DFT results

Compound & Symmetry & Case & Method & Remark & Hole eff. mass (directional harmonic avg.) [m_e] \\
\hline
HInO2 & No. 31 & -3.6% (001) biaxial strain & r2SCAN+D4 & doubtful & 1.430 \\